{"formula": "AsP", "sg": "R3m", "case": "(11-20) face, 16.3 Å film", "xc": "PBEsol", "mean distance to the nearest neighbour [Å]": 2.348, "distance between the film's outermost nuclei [Å]": 14.37, "shortest distance between two atoms [Å]": 2.285}
{"formula": "ordered GaTe0.5Se0.5", "sg": "P3m1", "case": "germanium on the gallium site (site 4 of 4), 1 in 16", "xc": "PBE0", "remark": "doubtful: the step to a band edge, which was taken from another method's bands, may not hold here", "theoretical gap between filled and empty levels [eV]": 0.000}
{"formula": "Li5In4 intermetallic", "sg": "P-3m1", "case": "aluminum on the indium site (next to 3 In and 11 Li), 1 in 16", "xc": "r2SCAN+rVV10", "density of states within about 0.4 eV of the Fermi level [states/eV per atom]": 0.164}
{"formula": "GeSSeSn", "sg": "Pmc2_1", "case": "atomically thin sheet, 2 layers", "xc": "rev-vdW-DF2", "mean electron mass [electron masses]": 0.48}